* Y2B4C in Immm: r²SCAN maximum ρλ over the transport axes 22.7 ×10⁻¹⁶ Ω m²
* Ag3AlTe4 in I-42m, tetragonal: r2SCAN+rVV10 maximum ρλ over the transport axes 25.4 ×10⁻¹⁶ Ω m²
* RbNiPu2S4 in Cmcm: r²SCAN maximum ρλ over the transport axes 213 ×10⁻¹⁶ Ω m², spin polarization of the current 100 %
* Zr4PdCu3 in Pmm2, orthorhombic: r²SCAN maximum ρλ over the transport axes 51.2 ×10⁻¹⁶ Ω m²
* SrMgGa in P4/nmm, tetragonal: r²SCAN maximum ρλ over the transport axes 79.3 ×10⁻¹⁶ Ω m²
* Y3Pd4P4 in Immm: r²SCAN maximum ρλ over the transport axes 35.6 ×10⁻¹⁶ Ω m²
* ScPtCu in Cmcm, orthorhombic: r²SCAN maximum ρλ over the transport axes 19.3 ×10⁻¹⁶ Ω m²
* Ba6RhN2 in C2/m: r2SCAN+rVV10 maximum ρλ over the transport axes 124 ×10⁻¹⁶ Ω m², spin polarization of the current 13 %
* SrMg2AuGe in I4mm: r²SCAN maximum ρλ over the transport axes 21.3 ×10⁻¹⁶ Ω m²
* Sr2MgIn3 in Cm, monoclinic: r²SCAN maximum ρλ over the transport axes 49.3 ×10⁻¹⁶ Ω m²
* BiAs3 in R-3m, rhombohedral: r2SCAN+rVV10 maximum ρλ over the transport axes 74.0 ×10⁻¹⁶ Ω m²
* ZrTi2Rh4As4 in Pm, monoclinic: r²SCAN maximum ρλ over the transport axes 47.8 ×10⁻¹⁶ Ω m²
* HfCrB2 in Amm2, orthorhombic: r²SCAN maximum ρλ over the transport axes 195 ×10⁻¹⁶ Ω m²
* Ni3PtGa4 in R3, rhombohedral: r²SCAN maximum ρλ over the transport axes 21.9 ×10⁻¹⁶ Ω m²
* Li3MnN2 in Cmcm, orthorhombic: r²SCAN maximum ρλ over the transport axes 177 ×10⁻¹⁶ Ω m²
* Ca2Au5Ga2 in P4/mmm: r²SCAN maximum ρλ over the transport axes 21.2 ×10⁻¹⁶ Ω m²
* HfZr3Bi2P2 in P3m1: r²SCAN maximum ρλ over the transport axes 56.0 ×10⁻¹⁶ Ω m²
* TaV2Mn3 in P4/mmm, tetragonal: r²SCAN maximum ρλ over the transport axes 91.4 ×10⁻¹⁶ Ω m²
* Sr2AgTe3 in Cmcm, orthorhombic: r2SCAN+rVV10 maximum ρλ over the transport axes 69.3 ×10⁻¹⁶ Ω m²
* SrIr2Sn2 in P4/nmm, tetragonal: r²SCAN maximum ρλ over the transport axes 61.1 ×10⁻¹⁶ Ω m²
* Y3Ni2Sn7 in Cmmm, orthorhombic: r²SCAN maximum ρλ over the transport axes 40.2 ×10⁻¹⁶ Ω m²
* Y2NiIrB2N2 in P-4m2: r²SCAN maximum ρλ over the transport axes 15.3 ×10⁻¹⁶ Ω m²
* Mg2Co5SiB2 in P4/mbm, tetragonal: r²SCAN maximum ρλ over the transport axes 36.1 ×10⁻¹⁶ Ω m²
* Zr2TiBi in P4/mmm: r²SCAN maximum ρλ over the transport axes 32.2 ×10⁻¹⁶ Ω m²
* Y2ScPd5Al2 in P4/mbm, tetragonal: r²SCAN maximum ρλ over the transport axes 16.7 ×10⁻¹⁶ Ω m²
* DyAu2Si2 in I4/mmm, tetragonal: r²SCAN maximum ρλ over the transport axes 18.1 ×10⁻¹⁶ Ω m²
* ScMgAl2 in P4/mmm, tetragonal: r²SCAN maximum ρλ over the transport axes 16.5 ×10⁻¹⁶ Ω m²
* WPd4 in R-3m, rhombohedral: r²SCAN maximum ρλ over the transport axes 18.8 ×10⁻¹⁶ Ω m²
* Ru3Ir5 in I-4m2, tetragonal: r²SCAN maximum ρλ over the transport axes 5.81 ×10⁻¹⁶ Ω m²
* MoNiPt6 in P4/mmm, tetragonal: r²SCAN maximum ρλ over the transport axes 24.2 ×10⁻¹⁶ Ω m², spin polarization of the current 14 %
* Mg3RhIn3Ge2 in P-62m, hexagonal: r²SCAN maximum ρλ over the transport axes 22.6 ×10⁻¹⁶ Ω m²
* Sr2MgRh4Ge3 in P-4m2: r²SCAN maximum ρλ over the transport axes 22.6 ×10⁻¹⁶ Ω m²